DFT results

formula, symmetry, case, theory, remark, result
HfO2/SiO2 on Si0.5Ge0.5(001) strained to Si, -, Si atom (bonded to 3 O at 1.62 to 1.67 Å and 1 Si at 2.50 Å; 1.4 Å from the defect's centre; 2.4 Å into the amorphous SiO2 from the Si0.5Ge0.5/SiO2 interface at the channel's upper face) at an O vacancy (charge 0; 2.3 Å into the amorphous SiO2 from the Si0.5Ge0.5/SiO2 interface at the channel's upper face) in a stack, PBEsol ΔSCF on HSE06 geometries, atoms' shifts narrowly missed their lab check; one small model of the interface; the alloy is an ordered stand-in; the frozen core made Si's shifts 12% too large in test molecules, core-level Si 2p binding-energy shift (relative to the same atom without the defect) -0.71 eV; initial-state part of the Si 2p shift (relative to the same atom without the defect) -0.09 eV; final-state (screening) part of the Si 2p shift (relative to the same atom without the defect) -0.62 eV
Si₃N₄ on polar-face Al₀.₂₅Ga₀.₇₅N, -, "Si atom (bonded to 2 N at 1.79 to 1.82 Å, 1 Si at 2.33 Å and 1 Ga at 2.40 Å; 1.1 Å from the defect's centre; 1.6 Å into the amorphous Si3N4 from the interface at the metal face (0001) of Al0.25Ga0.75N) at an N vacancy (charge -1; 1.2 Å into the amorphous Si3N4 from the interface at the metal face (0001) of Al0.25Ga0.75N) in a stack", HSE06 ΔSCF, atoms' shifts narrowly missed their lab check; one small model of the interface; the frozen core made Si's shifts 12% too large in test molecules, core-level Si 2p binding-energy shift (relative to the mean line inside the amorphous Si3N4 without the defect) -2.12 eV
SiO₂/4H-SiC stack with (0001) and (000-1) interfaces, -, Si atom (bonded to 3 C at 1.85 to 1.88 Å; 2.0 Å from the defect's centre; 3.2 Å into the 4H-SiC from the interface at the Si face (0001) of 4H-SiC) at a C vacancy (charge +2; 3.8 Å into the 4H-SiC from the interface at the Si face (0001) of 4H-SiC) in a stack, r2SCAN ΔSCF on HSE06 geometries, atoms' shifts narrowly missed their lab check; one small model of the interface; the frozen core made Si's shifts 12% too large in test molecules, core-level Si 2p binding-energy shift (relative to the same atom without the defect) 0.94 eV
SiO₂ film on the Si(001) substrate, -, Si atom (bonded to 1 P at 2.29 Å and 3 Si at 2.33 to 2.36 Å; bonded to the added P; 2.5 Å into the Si from the interface) at a Si dangling bond (backed by two Si and one O) with P in place of the Si (charge 0; 1.1 Å into the Si from the interface) in a stack, PBEsol ΔSCF on HSE06 geometries, atoms' shifts narrowly missed their lab check; one small model of the interface; the frozen core made Si's shifts 12% too large in test molecules, core-level Si 2p binding-energy shift (relative to the mean line inside the Si without the defect) -0.04 eV; initial-state part of the Si 2p shift (relative to the mean line inside the Si without the defect) -0.14 eV; final-state (screening) part of the Si 2p shift (relative to the mean line inside the Si without the defect) 0.10 eV
non-crystalline Al₂O₃ layer over a non-crystalline SiO₂ underlayer, -, Si atom (bonded to 3 O at 1.63 to 1.65 Å and 1 Si at 2.50 Å; 1.2 Å from the defect's centre; 3.8 Å into the amorphous SiO2 from the interface) at an O vacancy (charge 0; 2.9 Å into the amorphous SiO2 from the interface) in a stack, r2SCAN ΔSCF on HSE06 geometries, atoms' shifts narrowly missed their lab check; one small model of the interface; the frozen core made Si's shifts 12% too large in test molecules, core-level Si 2p binding-energy shift (relative to the same atom without the defect) -0.49 eV
epi-Si₀.₅Ge₀.₅ on (001) Si with no strain relaxation, -, Si atom (bonded to 3 Si at 2.35 to 2.39 Å; 2.1 Å from the defect's centre; 0.7 Å into the Si0.5Ge0.5 from the interface) at a Si vacancy (charge -1; spin moment 1 μB; 2.1 Å into the Si0.5Ge0.5 from the interface) in a stack, HSE06 ΔSCF, "atoms' shifts narrowly missed their lab check; one small model of the interface; the mean of any spin-split line; includes a move of the unpaired electrons, which photoemission may not show; the frozen core made Si's shifts 12% too large in test molecules", core-level Si 2p binding-energy shift (relative to the mean line inside the Si0.5Ge0.5 without the defect) -0.85 eV
Si₄O₅N₂ film on the Si(001) substrate, -, "Si atom (bonded to 1 O at 1.61 Å, 2 N at 1.74 to 1.76 Å and 1 Cl at 2.04 Å; bonded to the added Cl; 1.8 Å into the amorphous Si4O5N2 from the interface) at a Si dangling bond (backed by two N and one O) with added Cl (charge 0; 2.3 Å into the amorphous Si4O5N2 from the interface) in a stack", PBEsol ΔSCF on HSE06 geometries, atoms' shifts narrowly missed their lab check; one small model of the interface; the frozen core made Si's shifts 12% too large in test molecules; includes this model's interface dipole, core-level Si 2p binding-energy shift (relative to the mean line inside the Si without the defect) 3.16 eV; initial-state part of the Si 2p shift (relative to the mean line inside the Si without the defect) 1.70 eV; final-state (screening) part of the Si 2p shift (relative to the mean line inside the Si without the defect) 1.46 eV
rhombohedral LaAlO3, R-3c, "Mg on Al's site next to Si on Al's site, charge 0, atom: Si with 6 O at 1.75 to 1.83 Å, part of the defect", PBEsol ΔSCF on r2SCAN geometries, such values missed their lab check; the frozen core may make Si's shifts 10 to 20% too large, core-level Si 2p binding-energy shift (relative to Si on Al's site at charge +1) -0.20 eV